First-principles data

We ran r2SCAN+D4 on TiSe7 (P21/m) and found that its transmittance of daylight through a film 10 nm thick is 23 %, its width of the hyperbolic range of photon energy is 0.00 eV, its chroma C* is 2, its lightness L* is 75, its redness a* is -2 and its yellowness b* is 0.0.
We ran r2SCAN on As2Se (C2/m) and found that its transmittance of daylight through a film 10 nm thick is 11 %, its plasmonic quality −ε1/ε2 at 633 nm is 0.00, its reflectance at 633 nm is 58 % and its contrast of the reflectance between polarisations at 633 nm is 26 points.
When TiSe2 (R-3m) is calculated with r2SCAN+D4, the transmittance of daylight through a film 10 nm thick is 62 %, the width of the hyperbolic range of photon energy is 0.00 eV, the chroma C* is 21, the lightness L* is 62, the redness a* is 19 and the yellowness b* is 8.
When BiSnTe (P-3m1) is calculated with r2SCAN+rVV10, the transmittance of daylight through a film 10 nm thick is 15 %, the plasmonic quality −ε1/ε2 at 633 nm is 0.11, the reflectance at 633 nm is 64 %, the contrast of the reflectance between polarisations at 633 nm is 3 points, the mean ε2 of the transitions between bands from 800 to 2500 nm is 39.0 and the mean absorption of a small sphere in water from 700 to 1350 nm is 2.7 μm² per μm³.
We ran r2SCAN+rVV10 on Cu2Ge3As2Te2 (Cmc21) and found that its transmittance of daylight through a film 10 nm thick is 30 %, its plasmonic quality −ε1/ε2 at 1064 nm is 0.00, its reflectance at 1064 nm is 44 % and its contrast of the reflectance between polarisations at 1064 nm is 3 points.
When famatinite Cu3SbS4 (I-42m) is calculated with r2SCAN, the transmittance of daylight through a film 10 nm thick is 57 %, the plasmonic quality −ε1/ε2 at 633 nm is 0.00, the reflectance at 633 nm is 28 %, the contrast of the reflectance between polarisations at 633 nm is 5 points, the mean ε2 of the transitions between bands from 800 to 2500 nm is 11.5 and the mean absorption of a small sphere in water from 700 to 1350 nm is 7.3 μm² per μm³.
When BiCuS (P1) is calculated with r2SCAN, the transmittance of daylight through a film 10 nm thick is 27 %, the plasmonic quality −ε1/ε2 at 633 nm is 0.00, the reflectance at 633 nm is 46 %, the contrast of the reflectance between polarisations at 633 nm is 11 points and the redness a* less yellowness b* is -1.0.
We ran r2SCAN on 2H-NbSe2 and found that its transmittance of daylight through a film 10 nm thick is 48 %, its plasmonic quality −ε1/ε2 at 633 nm is 0.00, its reflectance at 633 nm is 31 %, its contrast of the reflectance between polarisations at 633 nm is 13 points, its mean ε2 of the transitions between bands from 800 to 2500 nm is 3.0 and its mean absorption of a small sphere in water from 700 to 1350 nm is 3.0 μm² per μm³.
We ran r2SCAN+rVV10 on PbBi8Se (Imm2) and found that its transmittance of daylight through a film 10 nm thick is 13 %, its plasmonic quality −ε1/ε2 at 633 nm is 0.75, its reflectance at 633 nm is 79 %, its contrast of the reflectance between polarisations at 633 nm is 13 points, its mean ε2 of the transitions between bands from 800 to 2500 nm is 80.9 and its mean absorption of a small sphere in water from 700 to 1350 nm is 1.7 μm² per μm³.